DFT results

* tetragonal La2Pd4InGa3 in P-4m2, No. 115: r²SCAN reflectance (450 nm) 39 %, reflectance (550 nm) 60 %, reflectance (633 nm) 66 %, reflectance (650 nm) 66 %
* monoclinic MgPd2In6 in C2/m, No. 12: r²SCAN reflectance (450 nm) 73 %, reflectance (550 nm) 74 %, reflectance (633 nm) 75 %, reflectance (650 nm) 75 %
* tetragonal Sc5Au4Zn in P4/mmm, No. 123: r²SCAN reflectance (450 nm) 32 %, reflectance (550 nm) 34 %, reflectance (633 nm) 46 %, reflectance (650 nm) 48 %
* monoclinic LaRh2As2 in C2/m, No. 12: r²SCAN reflectance (450 nm) 41 %, reflectance (550 nm) 45 %, reflectance (633 nm) 48 %, reflectance (650 nm) 49 %
* orthorhombic BaSrAgGe3 in Fmmm, No. 69: r²SCAN reflectance (450 nm) 40 %, reflectance (550 nm) 44 %, reflectance (633 nm) 45 %, reflectance (650 nm) 44 %
* monoclinic HfNbPt4 in C2/m, No. 12: r²SCAN reflectance (450 nm) 50 %, reflectance (550 nm) 48 %, reflectance (633 nm) 45 %, reflectance (650 nm) 45 %
* orthorhombic CaCuAl in Pnma, No. 62: r²SCAN reflectance (450 nm) 66 %, reflectance (550 nm) 63 %, reflectance (633 nm) 63 %, reflectance (650 nm) 64 %
* tetragonal Ru4AgGa5 in P4/mmm, No. 123: r²SCAN reflectance (450 nm) 38 %, reflectance (550 nm) 44 %, reflectance (633 nm) 46 %, reflectance (650 nm) 45 %
* orthorhombic Ba3In3Al2 in Cmcm, No. 63: r²SCAN reflectance (450 nm) 60 %, reflectance (550 nm) 55 %, reflectance (633 nm) 54 %, reflectance (650 nm) 55 %
* tetragonal CaNiCN in P4/nmm, No. 129: r²SCAN reflectance (450 nm) 34 %, reflectance (550 nm) 34 %, reflectance (633 nm) 32 %, reflectance (650 nm) 34 %
* Y6GeAs5 in C2/m: r²SCAN reflectance (450 nm) 31 %, reflectance (550 nm) 31 %, reflectance (633 nm) 33 %, reflectance (650 nm) 33 %
* trigonal Ti6Ta2Mo in P-3, No. 147: r²SCAN reflectance (450 nm) 54 %, reflectance (550 nm) 59 %, reflectance (633 nm) 64 %, reflectance (650 nm) 64 %
* Cu3Sn in Cmcm: r²SCAN reflectance (450 nm) 61 %, reflectance (550 nm) 56 %, reflectance (633 nm) 50 %, reflectance (650 nm) 50 %
* trigonal Bi3Te2Se in P-3m1, No. 164: r2SCAN+rVV10 reflectance (450 nm) 68 %, reflectance (550 nm) 63 %, reflectance (633 nm) 57 %, reflectance (650 nm) 56 %
* monoclinic MgZn11Al in C2/m, No. 12: r²SCAN reflectance (450 nm) 82 %, reflectance (550 nm) 81 %, reflectance (633 nm) 81 %, reflectance (650 nm) 81 %
* orthorhombic Sr2NiSn3 in Fmmm, No. 69: r²SCAN reflectance (450 nm) 43 %, reflectance (550 nm) 43 %, reflectance (633 nm) 43 %, reflectance (650 nm) 43 %
* V6AlP in Pm-3: r²SCAN reflectance (450 nm) 58 %, reflectance (550 nm) 58 %, reflectance (633 nm) 60 %, reflectance (650 nm) 60 %
* MgPdPt in P63/mmc: r²SCAN reflectance (450 nm) 55 %, reflectance (550 nm) 58 %, reflectance (633 nm) 56 %, reflectance (650 nm) 56 %
* trigonal Ti4Sb2AsP in P-3m1, No. 164: r²SCAN reflectance (450 nm) 48 %, reflectance (550 nm) 47 %, reflectance (633 nm) 45 %, reflectance (650 nm) 46 %
* YV2Ir2 in I4/mmm: r²SCAN reflectance (450 nm) 40 %, reflectance (550 nm) 51 %, reflectance (633 nm) 52 %, reflectance (650 nm) 52 %
* HfTiAs2 in R3m: r²SCAN reflectance (450 nm) 49 %, reflectance (550 nm) 45 %, reflectance (633 nm) 48 %, reflectance (650 nm) 48 %
* monoclinic Ca5YSe6 in C2/m, No. 12: r2SCAN+rVV10 reflectance (450 nm) 16 %, reflectance (550 nm) 13 %, reflectance (633 nm) 10 %, reflectance (650 nm) 9 %
* YIr2Ge2 in P4/nmm: r²SCAN reflectance (450 nm) 43 %, reflectance (550 nm) 50 %, reflectance (633 nm) 53 %, reflectance (650 nm) 55 %
* cubic TaFeIrAl in F-43m, No. 216: r²SCAN reflectance (450 nm) 46 %, reflectance (550 nm) 46 %, reflectance (633 nm) 46 %, reflectance (650 nm) 46 %
* rhombohedral Ca2RhSi in R3m, No. 160: r2SCAN+rVV10 reflectance (450 nm) 47 %, reflectance (550 nm) 55 %, reflectance (633 nm) 66 %, reflectance (650 nm) 64 %
* orthorhombic LaPtAuAl5 in Imm2, No. 44: r²SCAN reflectance (450 nm) 61 %, reflectance (550 nm) 59 %, reflectance (633 nm) 57 %, reflectance (650 nm) 56 %
* rhombohedral Hf2CuAl3 in R-3m, No. 166: r²SCAN reflectance (450 nm) 51 %, reflectance (550 nm) 50 %, reflectance (633 nm) 49 %, reflectance (650 nm) 49 %
* trigonal Ag10In6Ga in P-31m, No. 162: r²SCAN reflectance (450 nm) 76 %, reflectance (550 nm) 78 %, reflectance (633 nm) 78 %, reflectance (650 nm) 77 %
* orthorhombic Hf2Zn3Al in Fmmm, No. 69: r²SCAN reflectance (450 nm) 43 %, reflectance (550 nm) 46 %, reflectance (633 nm) 49 %, reflectance (650 nm) 49 %
* cubic BaRhSb in P213, No. 198: r2SCAN+rVV10 reflectance (450 nm) 49 %, reflectance (550 nm) 50 %, reflectance (633 nm) 52 %, reflectance (650 nm) 52 %
* ZrTa2Al in P4mm: r²SCAN reflectance (450 nm) 59 %, reflectance (550 nm) 53 %, reflectance (633 nm) 56 %, reflectance (650 nm) 56 %
* rhombohedral CsAmTe2 in R-3m, No. 166: r2SCAN+rVV10 reflectance (450 nm) 19 %, reflectance (550 nm) 19 %, reflectance (633 nm) 21 %, reflectance (650 nm) 22 %